Calculated properties

| Crystal | Space group | Method | Result | experiment |
|---|---|---|---|---|
| La₈Gd₈Al₁₆O₄₇ | Pm | r2SCAN | density 6.93 g/cm³; energy above competing phases 32 meV/atom; cohesive energy 6.76 eV/atom | - |
| MnIn₁₆Ga₁₈SiAs₃₆ | Pm | r²SCAN+rVV10 | density 5.44 g/cm³; energy above competing phases 31 meV/atom; cohesive energy 3.36 eV/atom; states at Fermi level 0.00 per eV per atom | - |
| GaVO₄ | P4₂/nmc | r2SCAN | density 4.57 g/cm³; energy above competing phases 40 meV/atom; cohesive energy 5.44 eV/atom | - |
| SnSb2O3(TeO3) | C2/m | r2SCAN | density 5.43 g/cm³; energy above competing phases 170 meV/atom; cohesive energy 4.06 eV/atom | - |
| hexagonal Li₂O₂ | - | r2SCAN | density 2.39 g/cm³; energy above competing phases -34 meV/atom; cohesive energy 3.74 eV/atom | density = 2.31 g/cm³ (hexagonal, 298 K) |
| Cs2BaSiO4 | C2/m | r2SCAN | density 4.96 g/cm³; cohesive energy 5.07 eV/atom | - |
| WAlB | I4₁/amd | r2SCAN | density 10.63 g/cm³; energy above competing phases 5 meV/atom; cohesive energy 6.24 eV/atom; states at Fermi level 0.18 per eV per atom | - |
| Ni₂P | Pnma | r2SCAN | density 7.48 g/cm³; energy above competing phases 55 meV/atom; cohesive energy 4.70 eV/atom; states at Fermi level 0.66 per eV per atom | Ni2P (hexagonal, P-62m): density = 7.33 g/cm³ (theoretical density) |
| Ir₃Al₃Ge₄ | Im3̄m | r2SCAN | density 9.55 g/cm³; energy above competing phases 134 meV/atom; cohesive energy 5.26 eV/atom; states at Fermi level 0.25 per eV per atom | - |
| Sr₄CaO₅ | P2/m | r2SCAN | density 4.55 g/cm³; cohesive energy 5.27 eV/atom | - |
| Ga₂Ti₄N₃ | R3̄m | r2SCAN | density 5.72 g/cm³; cohesive energy 5.76 eV/atom; states at Fermi level 0.327 per eV per atom | - |
| LiMg₇GeV₁₅O₃₂ | R3 | r²SCAN+U | density 4.25 g/cm³; energy above competing phases 3 meV/atom | - |
| BaHfP₂ | R3̄m | r2SCAN | density 6.38 g/cm³; energy above competing phases 17 meV/atom; cohesive energy 5.11 eV/atom; states at Fermi level 0.12 per eV per atom | - |
| TaMnSb | P4/nmm | r2SCAN | density 10.15 g/cm³; energy above competing phases 32 meV/atom; cohesive energy 4.74 eV/atom; states at Fermi level 0.65 per eV per atom | - |
| La2GeSb | P42/mmc | r²SCAN+rVV10 | density 6.03 g/cm³; energy above competing phases 145 meV/atom; cohesive energy 4.92 eV/atom; states at Fermi level 0.83 per eV per atom | - |
| BN | F-43m | r²SCAN+rVV10 | density 3.51 g/cm³; energy above competing phases 22 meV/atom; cohesive energy 6.94 eV/atom | density = 3.49 g/cm³ (cubic, polycrystal, compact pressed at 2440 C, no residual graphitic BN, water immersion), cohesive energy = 6.8 eV per atom (zincblende) |
| rocksalt LaO | - | r2SCAN | density 7.55 g/cm³; energy above competing phases 15 meV/atom; cohesive energy 6.44 eV/atom; states at Fermi level 0.52 per eV per atom | - |
| ScMoGe | Pnma | r2SCAN | density 6.77 g/cm³; energy above competing phases -5 meV/atom; cohesive energy 5.12 eV/atom; states at Fermi level 0.45 per eV per atom | - |
| MgAu2F8 | P21/c | r2SCAN | density 6.17 g/cm³; energy above competing phases -34 meV/atom; cohesive energy 3.33 eV/atom | - |
| Cs₃Nb₈O₁₂ | I4/mmm | r2SCAN | density 6.08 g/cm³; cohesive energy 6.11 eV/atom; states at Fermi level 0.252 per eV per atom | - |
| SrCaLaIn₅As₆ | P3m1 | r²SCAN+rVV10 | density 5.50 g/cm³; energy above competing phases 21 meV/atom; cohesive energy 3.70 eV/atom | - |
| Ca₈Sb₄H₂IBr | I422 | r2SCAN | density 3.30 g/cm³; cohesive energy 3.15 eV/atom | - |
| orthorhombic SrPbO₃ | - | r2SCAN | density 7.70 g/cm³; energy above competing phases -21 meV/atom; cohesive energy 4.53 eV/atom | density = 7.828 g/cm³ (perovskite, from unit-cell volume) |
| Mg7PtMo16O56 | P1 | HSE06 | density 3.52 g/cm³ | - |